First-principles data

rhombohedral NaLi3Au4Br8 (space group R-3m) by HSE06 hybrid DFT (remark: doubtful: it includes the strain energy of another functional's geometry) -> energy relative to the composition-weighted average of LiAuBr2 and NaAuBr2 in their R-3m forms 5.254 meV atom⁻¹
monoclinic NaLiAu2Br4 (space group P2/m) by DFT-LDA (remark: doubtful: it includes the strain energy of another functional's geometry) -> energy relative to the composition-weighted average of LiAuBr2 and NaAuBr2 in their R-3m forms 7.527 meV atom⁻¹